{"formula": "Ba3Ta4O12", "sg": "No. 229", "xc": "r2SCAN", "Λ50 at room temperature (phonon BTE, r2SCAN) [nm]": 34.6, "4ph scattering rate Γ_4ph normalised by the total rate for heat-carrying modes at room temperature (BTE with r2SCAN force constants) [%]": 3.8}
{"formula": "In5P3S3", "sg": "No. 25", "xc": "HSE06", "remark": "without LO-TO splitting", "ω_max(Γ) [cm⁻¹]": 377}
{"formula": "copper magnesium tin sulfide", "sg": "No. 121", "xc": "Boltzmann equation in r²SCAN+rVV10", "off-diagonal share of the lattice thermal conductivity at room temperature from r2SCAN Boltzmann transport [%]": 2.19, "κ_lat anisotropy (most conductive over least conductive direction) at room temperature in r2SCAN with a dispersion correction": 1.14, "smallest principal value of the lattice thermal conductivity tensor at room temperature from r²SCAN with van der Waals interactions [W/mK]": 5.84, "mean fractional phonon linewidth ⟨Γ/ω⟩ at room temperature from vdW-corrected r²SCAN [%]": 3.1, "Tr(κL)/3 at room temperature from DFT (r2SCAN) and the Boltzmann transport equation [W/mK]": 6.38}
{"formula": "Ni34Re3O40", "sg": "No. 139", "xc": "r²SCAN+U", "magnetic moment per atom [μB/atom]": 0.04}
{"formula": "antimony telluride", "sg": "No. 12", "xc": "r²SCAN+D4", "magnetic moment per atom [μB/atom]": 0.00}
{"formula": "NbAu", "sg": "P4/nmm", "xc": "r2SCAN", "transport spin polarization (negative if minority spins dominate) [%]": 0.00, "ħω_p (minimum over directions) [eV]": 2.54, "max. eigenvalue of the ωp tensor [eV]": 3.46, "resistivity–mean free path product [10⁻¹⁶ Ω m²]": 16.3, "best-axis ρλ product [10⁻¹⁶ Ω m²]": 13.9, "(ρλ)_max (worst axis) [10⁻¹⁶ Ω m²]": 25.4}
{"formula": "Zr3Pd4Si4", "sg": "Immm", "xc": "r2SCAN", "300 K resistivity of 8-nm-wide square nanowires from r2SCAN, corrected for spin-orbit interaction where applicable [μΩ cm]": 80.4, "Drude relaxation time at room temperature (r2SCAN, with any spin-orbit correction) [fs]": 32.7, "r2SCAN Ziman electron-phonon resistivity at 77 K, SOC-corrected where applicable [μΩ cm]": 6.60, "r²SCAN intraband plasma frequency with spin-orbit coupling correction, if any [eV]": 1.78, "temperature coefficient of resistivity (TCR) due to electron-phonon scattering at room temperature [% per K]": 0.374, "ρ_max/ρ_min over directions (r2SCAN, SOC-corrected where applicable)": 2.69}
{"formula": "La4In4O11", "sg": "No. 1", "xc": "strained cells' stresses (r²SCAN)", "longitudinal modulus M passed to AMSET [GPa]": 195}
{"formula": "Ba2Zr7O16", "sg": "No. 148", "xc": "r2SCAN", "maximum directional lattice thermal conductivity at room temperature from the Boltzmann transport equation with r2SCAN [W/mK]": 5.94}
{"formula": "Tb2Rh6Si", "sg": "No. 225", "xc": "r²SCAN, with independent particles", "extinction coefficient κ of the film at a wavelength of 365 nm": 2.54, "film refractive index at 365 nm": 2.42}
{"formula": "Gd3Sc5O12", "sg": "No. 230", "xc": "r2SCAN", "4ph scattering rate Γ_4ph normalised by the total rate for heat-carrying modes at room temperature (BTE with r2SCAN force constants) [%]": 5.1}
{"formula": "ZrTi2N4", "sg": "No. 63", "xc": "r2SCAN", "shear modulus [GPa]": 167, "modulus of elasticity in tension [GPa]": 413}